DFT results

tetragonal perovskite BaTiO3, -0.8% [001] uniaxial strain
functional: r2SCAN
electron band mass: 0.70 m0
experimental value: BaTiO3 (P4mm): electron mass = 6.5 m_e (n-type)

MgZnSe2 [R3m]
functional: PBE+D3(BJ)
calculated smallest direct gap: 1.678 eV

TiCrO4 [Pmn21]
functional: PBEsol
net magnetic moment μ: 0.33 μ_B/atom

TaNb4N5 [P-6m2], +2.4% biaxial strain in the (11-20) plane
functional: r2SCAN
(11-20) out-of-plane strain: -1.173 %

FeRu [R-3m]
functional: AM05
remark: not the ground state
volume per atom: 11.9 Å³ per atom

BiSb5Se6 [P3m1]
functional: r²SCAN+rVV10
calculated Eg: 0.00 eV

InBAlAs3 [Cm]
functional: PBEsol
calculated Eg: 0.28 eV

Ga3PBiSb [P3m1]
functional: PET-OMAD-S (machine-learned potential)
minimum optical phonon frequency ω_min at the Γ point (imaginary modes negative): 30.71 cm⁻¹